Simulation summary

r2SCAN predicts that ScGa2Sn [#123] has an interband ε2 (0.5 eV) of 90, an interband ε2 (0.75 eV) of 49, an interband ε2 (1 eV) of 37, an interband ε2 (1.25 eV) of 31, an interband ε2 (1.5 eV) of 29 and an interband ε2 (2 eV) of 29.

r2SCAN gives Mg2MnGaN4 [#31] an elastic constant (C44) of 80.2 GPa, an elastic constant (C55) of 68.5 GPa and an elastic constant (C66) of 47.5 GPa.

r2SCAN predicts that Rh7Pt5 [#12] has an electrons per atom (filled shells, Rh 4d) of 8.2, a band centre from the Fermi level (filled shells, Rh 4d) of -2.95 eV, an electrons per atom (filled shells, Pt 5d) of 8.8 and a band centre from the Fermi level (filled shells, Pt 5d) of -3.90 eV.

r2SCAN gives SrCaLa2Co [#123] an absorption of a small sphere in water (400 to 700 nm) of 23 μm²/μm³ and an absorption of a small sphere in water (700 to 1350 nm) of 6.8 μm²/μm³.

r2SCAN predicts that YFe4Sb2 [#136] has a plasma frequency of 2.72 eV, a rms Fermi velocity of 2.99 ×10⁵ m/s, a resistivity times mean free path of 23.3 ×10⁻¹⁶ Ω m², a lowest plasma frequency of 2.20 eV, a highest plasma frequency of 3.55 eV and a resistivity times mean free path along best axis of 15.7 ×10⁻¹⁶ Ω m².

r2SCAN predicts that Sc3AgZn8 [R3m] has a resistivity times mean free path along worst axis of 26.5 ×10⁻¹⁶ Ω m².

r2SCAN gives LaNi2Ga3 [P6/mmm] a permittivity at 633 nm (ε1) of -3.1 and a permittivity at 633 nm (ε2) of 15.

r2SCAN gives Ca2Pt4Ge3Sb [#115] a resistivity times mean free path along worst axis of 79.4 ×10⁻¹⁶ Ω m².